First-principles data

formula, symmetry, theory, formation energy [eV per atom]
Na6Mn3Br14, P3, r²SCAN+U+rVV10, -1.36